First-principles data

- Ti4NiZn5 [P4/mmm, no. 123]: r2SCAN (remark: metallic, and in good metals electrons carry most of the heat) bulk/shear modulus ratio 1.97, vl 5.59 km s⁻¹, transverse acoustic velocity 3.08 km s⁻¹, vm 3.43 km s⁻¹, Debye temperature θD 418 K, minimum lattice thermal conductivity κ_min 1.1 W/m-K
- Ta4Ru5Zn [P4/mmm, no. 123]: r2SCAN computed fundamental gap including spin–orbit effects 0.00 eV